DFT results

When the (100) surface of Pd5Ag4 in I4/mmm (4.2 Å film) is calculated with r2SCAN, the work function is 4.4 eV.
We ran r2SCAN on Mg5GaSn in P4/mmm and found that its unit cell dimension a is 4.649 Å and its c lattice constant is 7.135 Å.
We ran r2SCAN+D3(BJ) on GaAl3Ca4As4O4 in Cm, #8 and found that its CBM effective mass is 0.32 m₀.
We ran HSE06 on neutral interstitial Ag in AgY4 in I4/m, #87 (supercell of 25 atoms) and found that its density of electronic states g(E) within roughly 0.4 eV on either side of the Fermi level is 1.032 states/eV per atom.
When Ni3GeSe4 in I-42m, #121 is calculated with PBEsol, the bulk elastic modulus is 86 GPa.
We ran r2SCAN on substitutional C on the N site (site 1 of 4) in Ti6ZrN7 in I4/mmm, #139 (14.3% C doping) and found that its unit cell dimension a is 3.052 Å, its c lattice constant is 30.14 Å, its mean dopant-site bond length (CN = 6) is 2.128 Å and its change in average atomic volume is 0.947 %.
We ran r2SCAN on the (10-10) surface plane of Rh2RuZr3 in P-3m1, #164 (film thickness 8.0 Å) and found that its work function is 3.6 eV.
When the (001) surface plane of NaAsS2 in C2/c, #15 (film thickness 5.5 Å) is calculated with PET-OMat-S (machine-learned potential), the E_surf is 0.1 J/m2.
We ran PBEsol on Cd4AlGa3Bi4Te4 in R3m and found that its ΔHf is -0.2 eV atom⁻¹.
We ran PBEsol on InZnAgTe3 in Cm, #8 (remark: doubtful: the gap is so narrow that the bands may be crossed or inverted) and found that its calculated minimum vertical band gap is 0.132 eV.
We ran PET-OMat-S (machine-learned potential) on Zn2Cu2PdTi2 in R-3m, #166 and found that its wavenumber of the lowest-lying optical phonon at the Brillouin zone centre (negative if imaginary) is 95.80 1/cm.
When a neutral missing Ti atom (site 1 of 2) in NbTi2HfN4 in P4mm, #99 (32-atom host supercell, chemical potentials taken from the elemental phases) is calculated with rev-vdW-DF2 (remark: doubtful: it includes the strain energy of another functional's geometry), the formation energy E_f is 3.0 eV.
We ran PBEsol on the (11-20) surface of Hg3ZnSe2Te2 in R3m (8.8 Å film) and found that its ionisation energy is 5.2 eV.
When V3NbSe8 in Imm2, #44 is calculated with HSE12s, the largest single-site spin moment (m_max) is 1.862 μB.
We ran PET-OMAD-S (machine-learned potential) on a neutral missing Al atom (site 1 of 2) in AlScN2 in P2/m, #10 (48-atom host supercell, chemical potentials taken from the elemental phases) and found that its formation energy E_f is 7.2 eV.
When the (100) surface plane of CdPb4S5 in Immm, #71 (film thickness 8.2 Å) is calculated with PBEsol (remark: doubtful: the cells may differ in a second way, such as a distortion that only some of them made, so their differences needn't come from the stated change), the E_surf is 0.4 J/m2.
We ran r2SCAN+SOC on the (001) surface plane of RuTa2 in I4/mmm, #139 (film thickness 19.3 Å) and found that its E_surf is 3.9 J/m2.
When PbMg2Se2Te in Cmc2_1, #36 is calculated with LDA, the cell volume per atom is 31 Å³/atom.
When the (010) surface plane of CaRbBrI2 in P2_1/m, #11 (film thickness 4.6 Å) is calculated with PBEsol, the ionisation energy is 6.3 eV.
When the (100) surface of RbMnP in P4/nmm (13.4 Å film) is calculated with r2SCAN (remark: doubtful), the magnetic moment per atom is 0.9 μB per atom.
We ran r2SCAN on the (111) surface plane of cubic HfCs2Br6 (film thickness 6.2 Å) and found that its ionisation energy is 6.6 eV.
When substitutional Pd on the Ir site (site 2 of 2) in Ir6CrV in P-6m2, #187 (1 in every 18 substituted) is calculated with vdW-DF-C09 (remark: doubtful: it includes the strain energy of another functional's geometry), the energy of substitution is 0.7 eV.
We ran r2SCAN on the (100) surface plane of CaNaClBr2 in Cmcm, #63 (film thickness 8.2 Å) and found that its electron affinity χ is 2.2 eV.
We ran PBEsol on the (110) surface plane of Al4Co5Cr in P4/mmm, #123 (film thickness 4.0 Å) and found that its average distance from each atom to its closest neighbor is 2.376 Å, its slab thickness d between the centres of the outermost atoms is 2.376 Å and its minimum interatomic distance is 2.245 Å.
When TiTe3 in P-1, #2 is calculated with HSE12s, the density of electronic states g(E) within roughly 0.4 eV on either side of the Fermi level is 0.289 states/eV per atom.
We ran PBEsol on a neutral Sn vacancy (12-fold site) in ScCu5Sn2 in P4/mmm (32-atom cell, from the pure elements) and found that its formation energy E_f is 2.6 eV.
We ran HSE06 on the (010) surface plane of Sn2In2Ag5 in P-1, #2 (film thickness 5.1 Å) and found that its work function is 4.1 eV.
We ran HSE06 on PdNi3Co12 in P-6m2, #187 (remark: doubtful: the cells may be in different spin or electronic states, so their differences needn't come from the stated change) and found that its density of electronic states g(E) within roughly 0.4 eV on either side of the Fermi level is 0.365 states/eV per atom, its spin polarization around the Fermi energy is -46.72 % and its largest single-site spin moment (m_max) is 2.021 μB.
We ran r2SCAN on the (001) surface plane of CrSbSe in P2_13, #198 (film thickness 12.6 Å) and found that its electron affinity χ is 4.8 eV.
When substitutional Pt on the Rh site in BiRhSe in P2_13, #198 (1 in every 8 substituted) is calculated with r2SCAN, the unit cell dimension a is 6.364 Å, the mean dopant-site bond length (CN = 6) is 2.679 Å and the change in average atomic volume is 1.107 %.
We ran HISS on the (11-20) surface plane of HgCd3Te4 in P3m1, #156 (film thickness 6.9 Å) and found that its calculated minimum vertical band gap is 2.575 eV. As measured, Cd0.75Hg0.25Te (alloy, F-43m) has an optical gap of 1.03 eV (film, electrodeposited, annealed at 300 C, optical absorption).
We ran HSE03 on the (010) surface plane of Ni6Pd2Fe in C2/m, #12 (film thickness 5.3 Å) and found that its magnetic moment per atom is 1.1 μB per atom.